Computed values

crystal; theory; specific interfacial energy [J m⁻²]
YB2 contact to β-Ga2O3(010); DFT-r2SCAN; -2.42